[HISS] m-HfO2, defect pair of a lanthanum-on-hafnium substitution and an oxygen vacancy, O site with Hf coordination number 3 and average bond distance 2.08 Å, supercell moment 1 μB for charge 0, 0 μB for charge -1 (remark: such barriers missed their lab check, and real ones can be far lower): classical electron-capture energy barrier from the crossing of the configuration-coordinate curves, initial charge 0 = 0.04 eV, Marcus-theory energy barrier to electron capture, initial charge 0 = 0.03 eV